Simulation summary

HgAlSc2 [No. 225] was studied in MS2, where its D(E) averaged from about 0.2 eV below to about 0.2 eV above E_F equals 0.748 states/eV per atom and its ⟨v_F⟩ equals 3.219 10⁵ m/s.
Within rSCAN, Ni2LaPC [No. 63] is found to have a D(E) averaged from about 0.2 eV below to about 0.2 eV above E_F of 0.784 states/eV per atom.
ZnCuSr2 [No. 160] was studied in HSEsol, where its D(E) averaged from about 0.2 eV below to about 0.2 eV above E_F equals 0.569 states/eV per atom and its ⟨v_F⟩ equals 6.029 10⁵ m/s.
Within DFT-HSE06, Ga3InN3As [No. 8] (+3% equibiaxial strain in (010)) is found to have a D(E) averaged from about 0.2 eV below to about 0.2 eV above E_F of 0.059 states/eV per atom, a strain energy of 22.10 meV per atom and a mean biaxial stress (tension positive) of 7.574 GPa.
Within DFT-HSE06, WTa4 [No. 166] (uniaxial [11-20] strain of -4.5%) is found to have a D(E) averaged from about 0.2 eV below to about 0.2 eV above E_F of 0.835 states/eV per atom, a strain energy of 24.06 meV per atom and a longitudinal stress in uniaxial tension (+) or compression (−) of -7.970 GPa.
Within TPSS, AlRuBiLaO6 [No. 146] is found to have a D(E) averaged from about 0.2 eV below to about 0.2 eV above E_F of 0.415 states/eV per atom, a spin polarization near E_F of -95.19 % and a maximum site-projected spin moment of 0.717 μ_B.
Within DFT-PBEsol, W2B [No. 140] is found to have a D(E) averaged from about 0.2 eV below to about 0.2 eV above E_F of 0.578 states/eV per atom.
AlMo5 [Cmmm] was studied in r2SCAN+SOC, where its D(E) averaged from about 0.2 eV below to about 0.2 eV above E_F equals 0.774 states/eV per atom.
SnSiGe2 [No. 42] was studied in WC, where its D(E) averaged from about 0.2 eV below to about 0.2 eV above E_F equals 0.047 states/eV per atom.
CrCe3N [No. 221] was studied in DFT-r2SCAN, where its D(E) averaged from about 0.2 eV below to about 0.2 eV above E_F equals 1.293 states/eV per atom, its spin polarization near E_F equals 16.25 % and its maximum site-projected spin moment equals 4.292 μ_B.
Within MS-B86bl, orthorhombic CrB is found to have a D(E) averaged from about 0.2 eV below to about 0.2 eV above E_F of 0.605 states/eV per atom and a ⟨v_F⟩ of 3.577 10⁵ m/s.
Within DFT-r2SCAN, PdIrGeSi [No. 31] is found to have a D(E) averaged from about 0.2 eV below to about 0.2 eV above E_F of 0.178 states/eV per atom.